Simulation summary

[G0W0 from r2SCAN] cubic ZrO₂: bandgap calculated with G0W0 = 5.29 eV [experimental value: band gap = 5.8 eV (cubic fluorite, indirect)]
[G0W0 from r2SCAN] Ba₂SrTeO₆ (R3̄): bandgap calculated with G0W0 = 6.04 eV
[G0W0 from r2SCAN] AgMg2GaS4 (I-42m): bandgap calculated with G0W0 = 3.76 eV
[G0W0 from r2SCAN] InSb₃O₆ (R3̄): bandgap calculated with G0W0 = 3.89 eV
[G0W0 from r2SCAN] ordered Mg₀.₄Cd₀.₆Te₀.₂S₀.₈ (I4̄m2): bandgap calculated with G0W0 = 2.23 eV
[G0W0 from r2SCAN] zircon-type ScAsO4 (I41/amd): bandgap calculated with G0W0 = 6.88 eV
[G0W0 from r2SCAN] CaSiO₃ (P2₁/c): bandgap calculated with G0W0 = 8.16 eV
[G0W0 from r2SCAN] ErGaF₆ (Fm3̄m) (remark: 4f levels left out): bandgap calculated with G0W0 = 11.59 eV